When the O_i-O_i complex in monoclinic HfO2 (P21/c) (in its lowest form at each charge) is calculated with DFT-r2SCAN (remark: not checked against measurements), the (2+/+) thermodynamic transition level above the valence band edge is 0.22 eV, the pressure coefficient of ε(+2/+1) − E_V is 4 meV/GPa and the d(E_C − E_T)/dp, +2/+1 level is 2 meV/GPa.
We ran DFT-HSE06 on near-interfacial V_O in an amorphous Al2O3/InGa3Zn2O8 bilayer, both layers amorphous (3.2 Å into the amorphous Al2O3 from interface 1, at a site bonded to 4 Al, Fermi level at the VBM of amorphous InGa3Zn2O8, against O2 molecules) (remark: one site in one model; a lower structure may be missing; not checked against measurements) and found that its ΔE_f, charge state +2 is -1.51 eV.
We ran r²SCAN ΔSCF on the N_O-V_O complex in monoclinic Ga2O3 (charge -1, on the O site with 3 Ga at 1.84 to 1.94 Å and the O site with 4 Ga at 1.87 to 2.07 Å, atom: N with 4 Ga at 1.86 to 1.98 Å, part of the defect) (remark: such values missed their lab check) and found that its N 1s core-level binding energy shift relative to substitutional N on the O site in charge state -1 is 0.25 eV, its initial-state component of the N 1s XPS chemical shift, referenced to nitrogen substituting for oxygen in the -1 charge state is 0.35 eV and its final-state contribution to the N 1s core-level shift relative to N on the O site in charge state -1 is -0.10 eV.
We ran RPBE ΔSCF on r²SCAN+rVV10 geometries on a C atom (in C3H9Si; bonded to 3 H and Si, and to Ru of the surface; one of 2 alike) of reacted SiHMe3 (split into C3H9Si (on Ru) and H (on Ru)) on bare Ru(0001) slab (coverage 0.99 per nm²) (remark: its lab check passed, but had no case like this; other products may be lower) and found that its C 1s BE (vs. E_F, one-point calibration to experiment) is 283.65 eV.